r²SCAN + SOC gives mobile holes (h⁺) in strontium thioaluminate (SrAl$_2$S$_4$) (space group Cccm, No. 66) an absolute Seebeck coefficient S(T = 900 K) at doping level N = 1e+18 cm⁻³ of 767 μV/K, an absolute Seebeck coefficient S(T = 900 K) at doping level N = 1e+19 cm⁻³ of 568 μV/K, an absolute Seebeck coefficient S(T = 900 K) at doping level N = 1e+20 cm⁻³ of 370 μV/K and an absolute Seebeck coefficient S(T = 900 K) at doping level N = 1e+21 cm⁻³ of 176 μV/K.

r²SCAN + SOC gives mobile holes (h⁺) in CaMgPO$_4$F (space group C2/c, No. 15) (remark: The holes are so heavy that they may hop rather than move in bands, which the calculation assumes) an absolute Seebeck coefficient S(T = 900 K) at doping level N = 1e+18 cm⁻³ of 895 μV/K, an absolute Seebeck coefficient S(T = 900 K) at doping level N = 1e+19 cm⁻³ of 697 μV/K, an absolute Seebeck coefficient S(T = 900 K) at doping level N = 1e+20 cm⁻³ of 499 μV/K and an absolute Seebeck coefficient S(T = 900 K) at doping level N = 1e+21 cm⁻³ of 300 μV/K.

HSE06 + SOC predicts that mobile holes (h⁺) in cadmium aluminum bismuth telluride (CdAlBiTe) (space group R3m, No. 160) has an absolute Seebeck coefficient S(T = 900 K) at doping level N = 1e+18 cm⁻³ of -31 μV/K, an absolute Seebeck coefficient S(T = 900 K) at doping level N = 1e+19 cm⁻³ of 188 μV/K and an absolute Seebeck coefficient S(T = 900 K) at doping level N = 1e+20 cm⁻³ of 144 μV/K.

HSE06 + SOC gives electron transport in Ga$_2$SeS$_2$ (space group Imm2, No. 44) an absolute Seebeck coefficient S(T = 900 K) at doping level N = 1e+18 cm⁻³ of -486 μV/K, an absolute Seebeck coefficient S(T = 900 K) at doping level N = 1e+19 cm⁻³ of -295 μV/K and an absolute Seebeck coefficient S(T = 900 K) at doping level N = 1e+20 cm⁻³ of -158 μV/K.

HSE06 + SOC gives electron transport in sodium aluminum phosphide (Na$_3$AlP$_2$) (space group Ibam, No. 72) an absolute Seebeck coefficient S(T = 900 K) at doping level N = 1e+18 cm⁻³ of -633 μV/K, an absolute Seebeck coefficient S(T = 900 K) at doping level N = 1e+19 cm⁻³ of -435 μV/K, an absolute Seebeck coefficient S(T = 900 K) at doping level N = 1e+20 cm⁻³ of -245 μV/K and an absolute Seebeck coefficient S(T = 900 K) at doping level N = 1e+21 cm⁻³ of -94 μV/K.

HSE06 + SOC gives electron transport in C$_6$H$_6$CuN$_5$ (space group Pmmn, No. 59) an absolute Seebeck coefficient S(T = 900 K) at doping level N = 1e+18 cm⁻³ of -773 μV/K, an absolute Seebeck coefficient S(T = 900 K) at doping level N = 1e+19 cm⁻³ of -574 μV/K, an absolute Seebeck coefficient S(T = 900 K) at doping level N = 1e+20 cm⁻³ of -377 μV/K and an absolute Seebeck coefficient S(T = 900 K) at doping level N = 1e+21 cm⁻³ of -186 μV/K.

r²SCAN + SOC gives holes in Ba2ZnGe2OS6 (space group P-421m) an absolute Seebeck coefficient S(T = 900 K) at doping level N = 1e+18 cm⁻³ of 804 μV/K, an absolute Seebeck coefficient S(T = 900 K) at doping level N = 1e+19 cm⁻³ of 605 μV/K, an absolute Seebeck coefficient S(T = 900 K) at doping level N = 1e+20 cm⁻³ of 407 μV/K and an absolute Seebeck coefficient S(T = 900 K) at doping level N = 1e+21 cm⁻³ of 208 μV/K.

r²SCAN + SOC gives mobile holes (h⁺) in BaIn$_2$P$_4$O$_{14}$ (space group C2/c, No. 15) (remark: The holes are so heavy that they may hop rather than move in bands, which the calculation assumes) an absolute Seebeck coefficient S(T = 900 K) at doping level N = 1e+18 cm⁻³ of 794 μV/K, an absolute Seebeck coefficient S(T = 900 K) at doping level N = 1e+19 cm⁻³ of 596 μV/K, an absolute Seebeck coefficient S(T = 900 K) at doping level N = 1e+20 cm⁻³ of 397 μV/K and an absolute Seebeck coefficient S(T = 900 K) at doping level N = 1e+21 cm⁻³ of 197 μV/K.

r²SCAN + SOC gives electron transport in chalcopyrite zinc silicon arsenide an absolute Seebeck coefficient S(T = 900 K) at doping level N = 1e+18 cm⁻³ of -677 μV/K, an absolute Seebeck coefficient S(T = 900 K) at doping level N = 1e+19 cm⁻³ of -480 μV/K, an absolute Seebeck coefficient S(T = 900 K) at doping level N = 1e+20 cm⁻³ of -289 μV/K and an absolute Seebeck coefficient S(T = 900 K) at doping level N = 1e+21 cm⁻³ of -131 μV/K.

r²SCAN + SOC predicts that electron transport in SrBa$_2$B$_6$O$_{12}$ (space group R-3c, No. 167) has an absolute Seebeck coefficient S(T = 900 K) at doping level N = 1e+18 cm⁻³ of -567 μV/K, an absolute Seebeck coefficient S(T = 900 K) at doping level N = 1e+19 cm⁻³ of -370 μV/K and an absolute Seebeck coefficient S(T = 900 K) at doping level N = 1e+20 cm⁻³ of -183 μV/K.

r²SCAN + SOC gives electron transport in U$_2$Na$_2$SiO$_8$F$_2$ (space group I4$_1$/amd, No. 141) (remark: The electrons are so heavy that they may hop rather than move in bands, which the calculation assumes) an absolute Seebeck coefficient S(T = 900 K) at doping level N = 1e+18 cm⁻³ of -857 μV/K, an absolute Seebeck coefficient S(T = 900 K) at doping level N = 1e+19 cm⁻³ of -659 μV/K, an absolute Seebeck coefficient S(T = 900 K) at doping level N = 1e+20 cm⁻³ of -460 μV/K and an absolute Seebeck coefficient S(T = 900 K) at doping level N = 1e+21 cm⁻³ of -259 μV/K.

r²SCAN + SOC gives mobile holes (h⁺) in ZrInCuSe$_2$S (space group Cmcm, No. 63) (remark: The undoped crystal's own electrons and holes change the coefficient by 10 μV/K or more up to 10¹⁸ per cm³ at 600 K and up to 10¹⁹ at 900 K, and the second set's often at heavier doping and lower temperature too. Those values hang on the gap, and on giving electrons and holes the same relaxation time. r2SCAN usually makes a gap too narrow. HSE06 gives these bands a gap of 0.79 eV) an absolute Seebeck coefficient S(T = 900 K) at doping level N = 1e+18 cm⁻³ of 29 μV/K, an absolute Seebeck coefficient S(T = 900 K) at doping level N = 1e+19 cm⁻³ of 193 μV/K, an absolute Seebeck coefficient S(T = 900 K) at doping level N = 1e+20 cm⁻³ of 233 μV/K and an absolute Seebeck coefficient S(T = 900 K) at doping level N = 1e+21 cm⁻³ of 108 μV/K.

HSE06 + SOC gives holes in Cs4CaMg3F12 (space group R-3m) (remark: The holes are so heavy that they may hop rather than move in bands, which the calculation assumes) an absolute Seebeck coefficient S(T = 900 K) at doping level N = 1e+18 cm⁻³ of 880 μV/K, an absolute Seebeck coefficient S(T = 900 K) at doping level N = 1e+19 cm⁻³ of 682 μV/K, an absolute Seebeck coefficient S(T = 900 K) at doping level N = 1e+20 cm⁻³ of 483 μV/K and an absolute Seebeck coefficient S(T = 900 K) at doping level N = 1e+21 cm⁻³ of 285 μV/K.

r²SCAN + SOC predicts that electrons in AgAs2 (space group P21/c) (remark: The undoped crystal's own electrons and holes change the coefficient by 10 μV/K or more up to 10¹⁸ per cm³ at 600 K and up to 10¹⁹ at 900 K, and the second set's often at heavier doping and lower temperature too. Those values hang on the gap, and on giving electrons and holes the same relaxation time. r2SCAN usually makes a gap too narrow. HSE06 gives these bands a gap of 0.95 eV) has an absolute Seebeck coefficient S(T = 900 K) at doping level N = 1e+18 cm⁻³ of -173 μV/K, an absolute Seebeck coefficient S(T = 900 K) at doping level N = 1e+19 cm⁻³ of -386 μV/K, an absolute Seebeck coefficient S(T = 900 K) at doping level N = 1e+20 cm⁻³ of -279 μV/K and an absolute Seebeck coefficient S(T = 900 K) at doping level N = 1e+21 cm⁻³ of -115 μV/K.

r²SCAN + SOC predicts that electrons in MgSc2S4 (space group Fd-3m) has an absolute Seebeck coefficient S(T = 900 K) at doping level N = 1e+18 cm⁻³ of -681 μV/K, an absolute Seebeck coefficient S(T = 900 K) at doping level N = 1e+19 cm⁻³ of -484 μV/K, an absolute Seebeck coefficient S(T = 900 K) at doping level N = 1e+20 cm⁻³ of -294 μV/K and an absolute Seebeck coefficient S(T = 900 K) at doping level N = 1e+21 cm⁻³ of -132 μV/K.

HSE06 + SOC gives electrons in MgIn2GeN4 (space group I-42m) an absolute Seebeck coefficient S(T = 900 K) at doping level N = 1e+18 cm⁻³ of -414 μV/K, an absolute Seebeck coefficient S(T = 900 K) at doping level N = 1e+19 cm⁻³ of -223 μV/K and an absolute Seebeck coefficient S(T = 900 K) at doping level N = 1e+20 cm⁻³ of -80 μV/K.

HSE06 + SOC gives mobile holes (h⁺) in germanium ditelluride (GeTe$_2$) (space group I-42d, No. 122) an absolute Seebeck coefficient S(T = 900 K) at doping level N = 1e+18 cm⁻³ of 134 μV/K, an absolute Seebeck coefficient S(T = 900 K) at doping level N = 1e+19 cm⁻³ of 376 μV/K, an absolute Seebeck coefficient S(T = 900 K) at doping level N = 1e+20 cm⁻³ of 224 μV/K and an absolute Seebeck coefficient S(T = 900 K) at doping level N = 1e+21 cm⁻³ of 101 μV/K.

r²SCAN + SOC predicts that holes in SrCa(O2)2 (space group C2) has an absolute Seebeck coefficient S(T = 900 K) at doping level N = 1e+18 cm⁻³ of 832 μV/K, an absolute Seebeck coefficient S(T = 900 K) at doping level N = 1e+19 cm⁻³ of 634 μV/K, an absolute Seebeck coefficient S(T = 900 K) at doping level N = 1e+20 cm⁻³ of 437 μV/K and an absolute Seebeck coefficient S(T = 900 K) at doping level N = 1e+21 cm⁻³ of 252 μV/K.

r²SCAN + SOC predicts that mobile holes (h⁺) in cuprous oxide (Cu$_2$O) (space group Imma, No. 74) (remark: The undoped crystal's own electrons and holes change the coefficient by 10 μV/K or more up to 10²⁰ per cm³ at 300 K, up to 10²¹ at 600 K and up to 10²¹ at 900 K, and the second set's often at heavier doping and lower temperature too. Those values, of which some even have their sign reversed, hang on the overlap, and on giving electrons and holes the same relaxation time. r2SCAN can close a real gap. HSE06 gives these bands a gap of 0.80 eV) has an absolute Seebeck coefficient S(T = 900 K) at doping level N = 1e+18 cm⁻³ of -64 μV/K, an absolute Seebeck coefficient S(T = 900 K) at doping level N = 1e+19 cm⁻³ of -62 μV/K, an absolute Seebeck coefficient S(T = 900 K) at doping level N = 1e+20 cm⁻³ of -16 μV/K and an absolute Seebeck coefficient S(T = 900 K) at doping level N = 1e+21 cm⁻³ of 200 μV/K.

r²SCAN + SOC gives electron transport in scandium selenide (ScSe$_2$) (space group C2/m, No. 12) an absolute Seebeck coefficient S(T = 900 K) at doping level N = 1e+18 cm⁻³ of -690 μV/K, an absolute Seebeck coefficient S(T = 900 K) at doping level N = 1e+19 cm⁻³ of -498 μV/K, an absolute Seebeck coefficient S(T = 900 K) at doping level N = 1e+20 cm⁻³ of -303 μV/K and an absolute Seebeck coefficient S(T = 900 K) at doping level N = 1e+21 cm⁻³ of -130 μV/K.

HSE06 + SOC predicts that electron transport in cubic nickel diphosphide has an absolute Seebeck coefficient S(T = 900 K) at doping level N = 1e+18 cm⁻³ of 110 μV/K, an absolute Seebeck coefficient S(T = 900 K) at doping level N = 1e+19 cm⁻³ of 108 μV/K, an absolute Seebeck coefficient S(T = 900 K) at doping level N = 1e+20 cm⁻³ of 74 μV/K and an absolute Seebeck coefficient S(T = 900 K) at doping level N = 1e+21 cm⁻³ of -100 μV/K.

r²SCAN + SOC gives electron transport in sodium tetrafluoroaluminate (NaAlF$_4$) (space group Cmcm, No. 63) an absolute Seebeck coefficient S(T = 900 K) at doping level N = 1e+18 cm⁻³ of -566 μV/K, an absolute Seebeck coefficient S(T = 900 K) at doping level N = 1e+19 cm⁻³ of -369 μV/K and an absolute Seebeck coefficient S(T = 900 K) at doping level N = 1e+20 cm⁻³ of -182 μV/K.

r²SCAN + SOC gives mobile holes (h⁺) in barium calcium oxide (BaCa$_2$O$_3$) (space group P-3m1, No. 164) an absolute Seebeck coefficient S(T = 900 K) at doping level N = 1e+18 cm⁻³ of 855 μV/K, an absolute Seebeck coefficient S(T = 900 K) at doping level N = 1e+19 cm⁻³ of 656 μV/K, an absolute Seebeck coefficient S(T = 900 K) at doping level N = 1e+20 cm⁻³ of 459 μV/K and an absolute Seebeck coefficient S(T = 900 K) at doping level N = 1e+21 cm⁻³ of 269 μV/K.

HSE06 + SOC predicts that mobile holes (h⁺) in cadmium sulfide (CdS) (space group P6$_3$mc, No. 186) has an absolute Seebeck coefficient S(T = 900 K) at doping level N = 1e+18 cm⁻³ of 724 μV/K, an absolute Seebeck coefficient S(T = 900 K) at doping level N = 1e+19 cm⁻³ of 526 μV/K, an absolute Seebeck coefficient S(T = 900 K) at doping level N = 1e+20 cm⁻³ of 330 μV/K and an absolute Seebeck coefficient S(T = 900 K) at doping level N = 1e+21 cm⁻³ of 151 μV/K.